According to DFT-HSE06, potassium indium pyrophosphate (space group P2₁/c) has a computed bandgap of 6.01 eV.
According to DFT-r2SCAN, Al₃AuTi₂ (space group P6₃/mmc) has a 3d-projected local density of states at the Fermi level per eV per titanium atom of 1.36, a 5d-projected local density of states at the Fermi level per eV per gold atom of 0.090 and a 3p-projected local density of states at the Fermi level per eV per aluminum atom of 0.15.
At the DFT-r2SCAN level, Ga₁₅In₂Zn₂ (space group R-3m) shows an energy width ΔE of the hyperbolic window of 0.00 eV and a mean imaginary dielectric constant ε₂ due to interband transitions at wavelengths of 800 to 2500 nm of 106.
According to DFT-r2SCAN, PdGdKO₃ (space group C2/m) has an elastic modulus c11 of 232 GPa, an elastic modulus c12 of 71.6 GPa, an elastic modulus c13 of 40.7 GPa, an elastic modulus c22 of 280 GPa, an elastic modulus c23 of 35.4 GPa and an elastic modulus c33 of 88.4 GPa.